beta-silicon nitride, Ag(i) diffusion, path: the lowest for long-range travel along one line, charge +1; DFT (r2SCAN) (remark: not checked against measurements); migration barrier at a hydrostatic volumetric strain of -1.5%: 0.076 eV; migration barrier at a hydrostatic volumetric strain of +1.5%: 0.073 eV; E_m at -2% biaxial (001) in-plane strain: 0.091 eV; E_m at +2% biaxial (001) in-plane strain: 0.061 eV; migration barrier E_m, uniaxially stressed along [100] to -1% strain: 0.076 eV; migration barrier E_m, uniaxially stressed along [100] to +1% strain: 0.072 eV
sinoite (disilicon dinitride oxide), H(i) diffusion, path: the lowest for long-range travel along one line, charge +1; DFT (r2SCAN) (remark: a rival form or path lies close; not checked against measurements); migration barrier at a hydrostatic volumetric strain of -1.5%: 1.669 eV; migration barrier at a hydrostatic volumetric strain of +1.5%: 1.563 eV; E_m at -2% biaxial (001) in-plane strain: 1.750 eV; E_m at +2% biaxial (001) in-plane strain: 1.552 eV; migration barrier E_m, uniaxially stressed along [100] to -1% strain: 1.597 eV; migration barrier E_m, uniaxially stressed along [100] to +1% strain: 1.628 eV
HfZrO4 (space group Pc), Zn migration by the interstitial mechanism, an ordered alloy, path: the lowest for long-range travel along one line, charge 0; DFT (r2SCAN) (remark: a rival form or path lies close; not checked against measurements); migration barrier at a hydrostatic volumetric strain of -1.5%: 1.760 eV; migration barrier at a hydrostatic volumetric strain of +1.5%: 1.586 eV; E_m at -2% biaxial (001) in-plane strain: 1.930 eV; E_m at +2% biaxial (001) in-plane strain: 1.384 eV; migration barrier E_m, uniaxially stressed along [100] to -1% strain: 1.786 eV; migration barrier E_m, uniaxially stressed along [100] to +1% strain: 1.559 eV
cubic gallium arsenide, H(i) diffusion, path: the lowest for long-range travel, charge -1; DFT (r2SCAN) (remark: this method missed its lab check); migration barrier at a hydrostatic volumetric strain of -1.5%: 0.946 eV; migration barrier at a hydrostatic volumetric strain of +1.5%: 0.943 eV; minimum hopping barrier among orientations at ε_biaxial = -2% in the (001) plane: 0.818 eV; minimum hopping barrier among orientations at ε_biaxial = +2% in the (001) plane: 0.703 eV; activation energy for migration in the most favorable orientation, uniaxially stressed along [110] to -1% strain: 0.921 eV; activation energy for migration in the most favorable orientation, uniaxially stressed along [110] to +1% strain: 0.809 eV